## Li3GaAl2O6 (C2/m)
GGA-PBEsol results
CBM effective mass: 0.53 m_e

## Cd1 Pb1 Te2(11-20) surface (R-3m, #166), 4.4 Å thick film
GGA-PBEsol results
calculated band gap: 1.0 eV